First-principles data

CoTeBr [Cm, monoclinic], neutral Co vacancy defect, 36-atom cell, from the pure elements; r²SCAN+rVV10; ΔE_f 1.2 eV
SrPd2Bi2 [P-1], neutral Pd interstitial, 30-atom cell, from the pure elements; PBEsol; ΔE_f 0.0 eV
TaTiSr2O6 [Fm-3m, cubic], neutral Sr vacancy defect, 30-atom cell, from the pure elements; BEEF-vdW (remark: doubtful: it includes the strain energy of another functional's geometry); ΔE_f 2.6 eV
WFeO4Cl [P4/nmm, tetragonal], neutral interstitial Cl, 28-atom cell, from the pure elements; HSE06 (remark: not the ground state; doubtful: it includes the strain energy of another functional's geometry); ΔE_f 2.6 eV
Pd4HfCa3 [P4/mmm, tetragonal], neutral Pd vacancy defect (8-fold site), 32-atom cell, from the pure elements; LDA (remark: doubtful: it includes the strain energy of another functional's geometry); ΔE_f 1.1 eV
MoZrPdSe6 [Cm, monoclinic], neutral Se vacancy defect (site 4 of 6), 27-atom cell, from the pure elements; r²SCAN+SOC (remark: doubtful: it includes the strain energy of another functional's geometry); ΔE_f 0.9 eV
Ga6P3As2Sb [Cm, monoclinic], neutral As vacancy defect (site 1 of 2), 36-atom cell, from the pure elements; LDA (remark: doubtful: it includes the strain energy of another functional's geometry); ΔE_f 2.7 eV
ZnPd2Sr [C2/m, monoclinic], neutral Pd on the Sr site (20-fold site), 36-atom cell, from the pure elements; r²SCAN+SOC (remark: doubtful: it includes the strain energy of another functional's geometry); ΔE_f 1.5 eV
HfTaSSe3 [P3m1], neutral Ta interstitial, 24-atom cell, from the pure elements; LDA (remark: doubtful: it includes the strain energy of another functional's geometry); ΔE_f -0.3 eV
B3P2As [P3m1, trigonal], neutral B vacancy defect (next to 1 As and 3 P), 24-atom cell, from the pure elements; PBEsol+D3(BJ) (remark: doubtful: it includes the strain energy of another functional's geometry); ΔE_f 3.3 eV
AlGa5As2Sb4 [Cm, monoclinic], neutral Ga vacancy defect (site 5 of 5), 36-atom cell, from the pure elements; r2SCAN (remark: doubtful); ΔE_f 2.1 eV
Al2AgTi [P4/mmm, tetragonal], neutral Ti vacancy defect, 32-atom cell, from the pure elements; PET-OMat-S (machine-learned potential); ΔE_f 2.0 eV
Ge6SSe4Te [P3m1, trigonal], neutral Te vacancy defect, 48-atom cell, from the pure elements; HSE06 (remark: doubtful: it includes the strain energy of another functional's geometry); ΔE_f 1.7 eV
ScBiSb2Se6, neutral Sb vacancy (3-fold site) in a sheet, 20-atom cell, from the pure elements; HSE06 (remark: doubtful: it includes the strain energy of another functional's geometry); ΔE_f 2.7 eV
Al3InAs2Sb2 [P-4m2, tetragonal], neutral As vacancy defect, 32-atom cell, from the pure elements; TM (remark: doubtful: it includes the strain energy of another functional's geometry); ΔE_f 3.1 eV
Al5Mn2Sc [I4/mmm, tetragonal], neutral Sc vacancy defect, 32-atom cell, from the pure elements; MS-B86bl (remark: doubtful: it includes the strain energy of another functional's geometry); ΔE_f 2.6 eV